Calculated properties

When tetragonal Ru2Si3 is calculated with DFT (PBEsol), the calculated band gap is 0.37 eV. Experimentally, Ru2Si3 (P-4c2) has a band gap of 0.44 eV (high-temperature, thermal gap).